Simulation summary

[r²SCAN] Hf3GaC (Cmcm): net magnetization = 0.00 μB per atom
[r²SCAN] Mg2Cu3Zn (P63/mmc, #194): modulus of elasticity in shear = 46 GPa, elastic modulus = 119 GPa
[r2SCAN+rVV10, harmonic] InGaTe (P3m1, #156): 1D u_rms(Te) at 298 K (r2SCAN+rVV10) = 0.1119 Å
[r²SCAN] NdTeF (P4/nmm, #129): lattice contribution to the thermal conductivity along a at 300 K (Boltzmann transport, r2SCAN functional) = 3.04 W m-1 K-1, lattice thermal cond. κ_latt ∥ b (T = 300 K, r2SCAN, Boltzmann eq.) = 3.04 W m-1 K-1, lattice contribution to the c-axis thermal conductivity at 300 K from Boltzmann transport theory at the r2SCAN level = 1.66 W m-1 K-1, Λ at κ_cum/κL = 0.5 (r2SCAN phonon BTE, 300 K) = 9.9 nm, mean κ_lat at 300 K with no phonon–isotope scattering (r2SCAN phonon BTE) = 2.62 W m-1 K-1, fractional four-phonon contribution to the inverse lifetime of heat-carrying phonons at 300 K from Boltzmann transport theory at the r2SCAN level = 9.1 %
[GGA-PBEsol] ThCr2Si2C (P4/mmm, #123), (001)-oriented surface: specific surface energy = 2.06 J/m2
[r2SCAN+rVV10] Y2Ir2Sn (Immm, #71): mass per unit volume = 10.64 g/cc, E_compound − E_competing phases = 22 meV per atom, cohesive energy Ec = 6.35 eV/atom, DOS(EF) = 0.58 per eV per atom
[r²SCAN] MnCo2Ga4 (P4/mmm, #123): average volume per atom = 13.7 Å³ per atom
[r²SCAN] BaBS3 (P1, #1), (112)-oriented surface: specific surface energy = 0.25 J/m2
[r2SCAN+rVV10, from the optical spectrum] Pr4AsSe3 (I4/mmm, #139): plasma frequency of the Drude term = 5.03 eV
[r²SCAN] TiFeCoSi (F-43m, #216): modulus of elasticity in shear = 128 GPa, elastic modulus = 319 GPa
[r2SCAN, from the optical spectrum] Ti8C3N4 (C2/m, #12): plasma frequency of the Drude term = 3.70 eV
[r²SCAN] NbWSe4 (Pmmn): principal plasma energy ratio ħω_p,mid/ħω_p,max = 0.53, solar absorptivity of a planar surface = 67 %, T_vis (daylight, 10 nm thick film) = 43 %, plasmonic quality factor −ε1/ε2 at 633 nm = 0.00, reflectance R at λ = 633 nm = 35 %, reflectance difference between polarizations at 633 nm = 12 points
[r²SCAN] Sc3PS2 (Immm, #71): intraband plasma energy at the r2SCAN level = 5.17 eV, ρ(300 K) for 8 nm × 8 nm wire from r2SCAN = 24.6 μΩ-cm, phonon-limited resistivity at 77 K from the Ziman formula (r2SCAN) = 1.93 μΩ-cm, τ_Drude (300 K, r2SCAN) = 9.7 fs, phonon-limited (1/ρ)(dρ/dT) at T = 300 K = 0.388 % per K, r2SCAN electrical resistivity anisotropy ratio (max/min) = 1.50
[r2SCAN, with independent particles] Li2Dy3Ga9 (Immm, #71): 193 nm k value of the film = 2.28, film refractive index at 193 nm = 0.87
[r²SCAN] CdMoN2 (P63/mmc, #194), (11-28)-oriented surface: work function Φ = 4.42 eV
[r2SCAN+rVV10] BaCo2N2 (I4/mcm, #140): K0 = 94 GPa
[r²SCAN] VIrBe4 (F-43m, #216): largest atomic magnetic moment = 1.60 Bohr magnetons, net magnetization = 0.39 T, magnitude of the spin polarisation P at the Fermi energy = 82 %, ferromagnetic stabilization energy relative to the lowest competing magnetic order = 21 meV per magnetic atom
[anisotropic Eliashberg theory in r2SCAN] Y3C2 (P-3m1, #164): anisotropic Migdal–Eliashberg critical temperature Tc (r²SCAN, SOC-corrected where applicable) = 0.0 K
[DD-RSH-CAM with spin-orbit coupling] Ag2CdGeS4 (Pmn21, #31): theoretical energy band gap = 2.26 eV [experimental value: Ag2CdGeS4 (orthorhombic): band gap = 2.32 eV]
[r2SCAN+U] Li4Co3Ti3Nb2O16 (Cm, #8) (remark: the magnetic order is undecided): largest atomic magnetic moment = 2.58 Bohr magnetons, net magnetization = 0.12 T, ferromagnetic stabilization energy relative to the lowest competing magnetic order = -9 meV per magnetic atom
[Boltzmann equation in the hybrid HSE06, with Se's mass set to 32.1] Nd2O2Se (neodymium oxyselenide) (P-3m1, #164), temperature: 300, mass of: Se, mass: 32.1: relative coherence contribution to the lattice thermal conductivity at 300 K (BTE, HSE06, mass of one element modified) = 1.00 %, Γ_4ph/Γ_total of heat-carrying modes (300 K, BTE, HSE06, modified mass for one element) = 4.0 %, MFP above which phonons carry half of the heat at 300 K (HSE06 Boltzmann transport, mass of one element altered) = 65.3 nm, HSE06 phonon BTE thermal conductivity in the a direction at 300 K with a modified mass for one atomic species = 13.47 W m-1 K-1, κL along b at 300 K (BTE, HSE06, one element's mass modified) = 13.47 W m-1 K-1, c-axis lattice thermal conductivity κl at T = 300 K from Boltzmann transport with the HSE06 hybrid functional and a modified mass for one element = 9.94 W m-1 K-1
[r2SCAN+rVV10] PtAu2Sn4 (R-3m), (10-14) surface: specific surface energy = 0.80 J/m2
[r²SCAN] Dy2Pd2In (P4/mbm, #127): ρph(300 K) along the most conductive axis = 28.89 μΩ-cm
[Boltzmann equation in the hybrid HSE06] Mg2GeO4 (magnesium orthogermanate) (Fd-3m, #227): κC/(κP + κC) at 300 K (phonon BTE, HSE06) = 2.25 %, HSE06 Boltzmann-transport lattice thermal conductivity anisotropy (highest/lowest direction) at 300 K = 1.00, smallest principal value of the HSE06 BTE lattice thermal conductivity tensor at 300 K = 31.18 W m-1 K-1, HSE06-BTE average phonon linewidth normalized by frequency at 300 K = 0.87 %, average lattice thermal conductivity at 300 K (HSE06) = 31.18 W m-1 K-1